compound; case; theory; remark; core-level Si 2p3/2 binding energy (from the vacuum level of the adsorbate-free surface, calibrated to one measured line) [eV]; core-level Si 2p3/2 binding-energy shift (relative to the substrate's own line) [eV]
bare Si(100) p(2×2) surface with tilted dimers; "surface Si atom (bonded to 2 Si, and to Cl and Nb of the adsorbate; 0.2 Å above the adsorbate-free surface's top heavy atom) beside reacted NbCl5 (split into Cl2Nb (on Si) and 3 × Cl (on Si)), coverage 0.85 per nm²"; HSE06 ΔSCF on r2SCAN+rVV10 geometries; "its lab check passed, but had no case like this; other products may be lower"; 105.00; 0.71